Calculated properties

According to r²SCAN on HSE06 geometries, a niobium-on-gallium substitution (Nb_{Ga}) in beta-gallium sesquioxide (C2/m) (charge +1, spin 1/2, on the Ga site with 6 O at a mean 2.00 Å, about Cs symmetry, nucleus: Ga with 4 O at 1.82 to 1.85 Å, 3.35 Å from the atom with the most spin, mean of 2 alike) (remark: the isotropic part lacks core polarization; in a test radical the isotropic part was over 25% off the all-electron value) has an A_iso(⁶⁹Ga) of 77.7 MHz and a ⁶⁹Ga anisotropic hyperfine parameter b (A∥ = a + 2b) of 2.42 MHz.